Simulation summary

compound, case, method, remark, result
8-formula-unit BaTiO3 perovskite supercell with 1 Cd substituted for Ba, "stress-free, space group Amm2, pseudocubic axes a ≤ b ≤ c", DFT (PBEsol), not checked against measurements; functionals give different space groups; includes local shifts around the defects, average polar displacement of Ti along a 0.000 angstrom; average b-axis polar displacement of titanium atoms 0.136 angstrom; mean polar off-centring of titanium along the c axis 0.136 angstrom
RP-phase Sr5Ti4O13 co-doped with 1 La and 1 Na at the Sr site per 2 f.u., "lowest-energy arrangement found, stress-free, in P1, axes from the undistorted RP structure with a ≤ b", DFT (PBEsol), not checked against measurements; functionals disagree on whether it's polar; its symmetry isn't settled; includes local shifts around the defects, average polar displacement of Ti along a 0.004 angstrom; average b-axis polar displacement of titanium atoms 0.009 angstrom; mean polar off-centring of titanium along the c axis 0.050 angstrom
"BaTiO3/BaZrO3 superlattice (perovskite structure, (001) orientation)", "1 and 1 cation planes in turn, stress-free, space group Amm2, pseudocubic axes a ≤ b", r2SCAN+rVV10, not checked against measurements, average polar displacement of Ti along a 0.173 angstrom; average b-axis polar displacement of titanium atoms 0.173 angstrom; mean polar off-centring of titanium along the c axis 0.000 angstrom
"anatase-type TiO2 with 4 substitutional P and 1 vacancy, all on the Ti sublattice, per 12-formula-unit cell", "space group P1, fully optimized lattice, most stable atomic arrangement found, axes referred to ideal anatase with a ≤ b", r2SCAN+rVV10, not checked against measurements; the anatase cell is partly reconstructed; includes local shifts around the defects, average polar displacement of Ti along a 0.010 angstrom; average b-axis polar displacement of titanium atoms 0.075 angstrom; mean polar off-centring of titanium along the c axis 0.021 angstrom; ionic contribution to the polarization based on formal charges 14.9 μC/cm²
RP-type layered perovskite Ba4Ti3O10, "(001) film, 0% biaxial strain, Fmm2, axes of the ideal Ruddlesden-Popper cell with a ≤ b", r2SCAN+rVV10, not checked against measurements, average polar displacement of Ti along a 0.101 angstrom; average b-axis polar displacement of titanium atoms 0.101 angstrom; mean polar off-centring of titanium along the c axis 0.000 angstrom
"(La, Sc) co-doped Ruddlesden-Popper Sr4Ti3O10 (2 La on Sr sites and 2 Sc on Ti sites per 2 formula units)", "lowest-energy arrangement found, stress-free, in P1, axes from the undistorted RP structure with a ≤ b", DFT (LDA), not checked against measurements; the Ruddlesden-Popper cell can't hold tilts that may lower it; includes local shifts around the defects, average polar displacement of Ti along a 0.007 angstrom; average b-axis polar displacement of titanium atoms 0.009 angstrom; mean polar off-centring of titanium along the c axis 0.025 angstrom; ionic contribution to the polarization based on formal charges 0.5 μC/cm²